First-principles data

rev-vdW-DF2 gives the reaction N2H4* → 2 NH2* on Ru(0001) precovered with 1.3 chd per nm² (1.59 nm² cell, chd: 1,3-cyclohexadiene) (remark: this method missed its lab check on clean surfaces' barriers; the search may have missed a lower arrangement of the layer; the clean surface's cell may differ in width) a change in transition-state energy from the clean surface, with both energies relative to the gas of 0.39 eV.
HISS predicts that a regular Si-N bond near the interface of Si3N4 on Si(001) (1.8 Å into the amorphous Si3N4 from interface 1, total charge 0, reaction: among the atoms of Si-N + H2, a step that breaks H-H and forms Si-H, Si-H and N-H) (remark: one path at one site in one model; not checked against measurements) has a reaction energy of 1.06 eV.
PBEsol on r2SCAN geometries gives amorphous Ta3N5 with one added Ir atom (charge state -1, EF at midgap, averaged over the lowest-energy site of each cell) (remark: not checked against measurements; a learned potential made the glass; charge or spin leaves the guest in some cells; this method may prefer other sites) an E_sol (ref. bulk Ir) of 0.99 eV and a formation energy with μ_Ir set to the energy of an isolated Ir atom of -7.39 eV.
HSE06 ΔSCF gives a Si atom (bonded to 1 F at 1.59 Å, 2 O at 1.60 to 1.62 Å and 1 Si at 2.32 Å; bonded to the added F; 1.3 Å into the amorphous SiO2 from the interface) at a Si dangling bond (backed by two O and one Si) with added F (charge 0; 1.7 Å into the amorphous SiO2 from the interface) in a stack of SiO2 on (110)-oriented Si0.75Ge0.25 strained to match the silicon lattice (remark: atoms' shifts narrowly missed their lab check; one small model of the interface; the frozen core made Si's shifts 12% too large in test molecules) a Si 2p core-level shift relative to the same atom in the defect-free structure of 0.85 eV.